Compound	Symmetry	Functional	net spin moment [μB/atom]
Hf2 Se8 V1 Zr1	P3̄m1, #164	PBE+D3(BJ)	0.09